{"compound": "(101̄0) hexagonal Ca₃IrIn₃Ge₂ surface", "space_group": "P6̄2m", "system": "6.3 Å film", "method": "GGA-PBEsol", "electronic density of states near the Fermi level (within about 0.2 eV) [states/eV per atom]": 0.823}
{"compound": "monoclinic Sc₆As₂S", "space_group": "C2/m", "method": "HSE", "electronic density of states near the Fermi level (within about 0.2 eV) [states/eV per atom]": 0.666}